First-principles data

At the RPBE//rev-vdW-DF2 level, SiBr3* dissociation to SiBr2* + Br* at the (111) surface of molybdenum (remark: not checked against measurements) shows a reaction energy at infinite separation of the adsorbed species of -0.90 eV.
According to ωB97M-V//r²SCAN+rVV10, the reaction C2H5* + H* → C2H6(g) (recombinative desorption) at two bonded surface atoms (Ga-C2H5 and N-H) on otherwise clean GaN(10-10) surface (1.32 nm² cell) (remark: not checked against measurements) has a ΔE_rxn (separated products) of 1.85 eV, a reaction energy, final state = products on the surface before desorption of 1.41 eV and an E_des (product) of 0.44 eV.